DFT results

Compound, Symmetry, System, Theory, Remark, Result
GaP, F-43m, "recoiling P atom, bonded to 4 Ga, 144-atom cell at 0 K, kicked along [-0.08 -1 -0.75], 33° from pointing at a bonded neighbour, on a line that passes 0.6 Å from the P atom 3.8 Å ahead, one trajectory after a recoil of 20.6 eV", RPBE on r²SCAN geometries, not checked against measurements, excess potential energy ΔE_pot over the pristine lattice at the trajectory's highest-energy snapshot 14.94 eV
BN (boron nitride), No. 216, "B PKA, bonded to 4 N, 184-atom cell at 0 K, kicked about 3° off [-1-1-1], 68° from pointing at a bonded neighbour, on a line that passes 0.2 Å from the N atom 4.7 Å ahead, one trajectory after a recoil of 61.6 eV", r²SCAN molecular dynamics, -, potential energy increase ΔU with respect to the ideal lattice after 2.04 fs 4.17 eV; potential energy increase ΔU with respect to the ideal lattice after 3.07 fs 7.52 eV; potential energy increase ΔU with respect to the ideal lattice after 4.5 fs 12.62 eV; potential energy increase ΔU with respect to the ideal lattice after 6.78 fs 18.21 eV; potential energy increase ΔU with respect to the ideal lattice after 10.09 fs 17.17 eV; potential energy increase ΔU with respect to the ideal lattice after 15 fs 37.04 eV
AlAs (aluminum arsenide), No. 216, "As PKA, bonded to 4 Al, 144-atom cell at 0 K, kicked along [0.17 -1 0.01], 48° from pointing at a bonded neighbour, on a line that passes 1.6 Å from the Al atom 4.4 Å ahead, one trajectory after a recoil of 17.2 eV", r²SCAN molecular dynamics, -, potential energy increase ΔU with respect to the ideal lattice after 6.41 fs 0.94 eV; potential energy increase ΔU with respect to the ideal lattice after 8.15 fs 1.45 eV; potential energy increase ΔU with respect to the ideal lattice after 11.72 fs 2.58 eV; potential energy increase ΔU with respect to the ideal lattice after 19.39 fs 4.39 eV; potential energy increase ΔU with respect to the ideal lattice after 27.86 fs 5.76 eV; potential energy increase ΔU with respect to the ideal lattice after 39.62 fs 7.84 eV
GaSb (gallium antimonide), No. 216, "Sb PKA, bonded to 4 Ga, 144-atom cell at 0 K, kicked along [0.75 0.4 1], 54° from pointing at a bonded neighbour, on a line that passes 1.4 Å from the Sb atom 4.1 Å ahead, one trajectory after a recoil of 13.1 eV", r²SCAN molecular dynamics, -, potential energy increase ΔU with respect to the ideal lattice after 76.83 fs 8.35 eV; potential energy increase ΔU with respect to the ideal lattice after 114.31 fs 8.72 eV; potential energy increase ΔU with respect to the ideal lattice after 172.57 fs 10.10 eV; potential energy increase ΔU with respect to the ideal lattice after 255.07 fs 11.20 eV; potential energy increase ΔU with respect to the ideal lattice after 386.69 fs 10.26 eV; potential energy increase ΔU with respect to the ideal lattice after 574.19 fs 9.01 eV
InGaAs2, -, "Ga PKA, CuAu-ordered zinc blende structure, bonded to 4 As, 144-atom cell at 0 K, kicked along [-0.61 -1 0.69], 12° from pointing at a bonded neighbour, on a line that passes 0.5 Å from the As atom 2.4 Å ahead, one trajectory after a recoil of 15.7 eV", r2SCAN meta-GGA, not checked against measurements, excess potential energy ΔE_pot over the pristine lattice at the trajectory's highest-energy snapshot 12.78 eV
MoS2 (molybdenum disulfide), -, "S PKA, 2H polytype, bonded to 3 Mo, 150-atom cell at 0 K, at r2SCAN+rVV10's lattice, kicked along [-1 0.04 0.96 0.42], 4° from pointing at a bonded neighbour, on a line that passes 0.2 Å from the Mo atom 2.4 Å ahead, one trajectory after a recoil of 24.8 eV", r²SCAN molecular dynamics, -, potential energy increase ΔU with respect to the ideal lattice after 3.71 fs 2.22 eV; potential energy increase ΔU with respect to the ideal lattice after 5.69 fs 6.54 eV; potential energy increase ΔU with respect to the ideal lattice after 7.98 fs 14.72 eV; potential energy increase ΔU with respect to the ideal lattice after 12.42 fs 15.26 eV; potential energy increase ΔU with respect to the ideal lattice after 18.01 fs 3.41 eV; potential energy increase ΔU with respect to the ideal lattice after 26.3 fs 6.17 eV
HfO2, -, "recoiling O atom, monoclinic baddeleyite structure, axes a < b < c, β = 99°, bonded to 3 Hf, 192-atom cell at 0 K, kicked along [-0.48 0.21 1], 46° from pointing at a bonded neighbour, on a line that passes 1.1 Å from the O atom 2.5 Å ahead, one trajectory after a recoil of 88.7 eV", r²SCAN molecular dynamics, the pseudopotentials are a few % off in the closest collision, potential energy increase ΔU with respect to the ideal lattice after 2.41 fs 5.69 eV; potential energy increase ΔU with respect to the ideal lattice after 3.82 fs 12.28 eV; potential energy increase ΔU with respect to the ideal lattice after 5.65 fs 15.12 eV; potential energy increase ΔU with respect to the ideal lattice after 8.3 fs 26.39 eV; potential energy increase ΔU with respect to the ideal lattice after 12.55 fs 28.58 eV; potential energy increase ΔU with respect to the ideal lattice after 18.33 fs 16.98 eV